Simulation summary

r²SCAN gives Cu substituting for Si at the Σ5 (210)[001] symmetric tilt grain boundary in diamond-cubic Si (substituting for Si on the boundary plane, charge 0, one solute atom per 0.99 nm²) (remark: not checked against measurements) a segregation energy from a substitutional site in bulk Si (negative if bound) of -0.44 eV.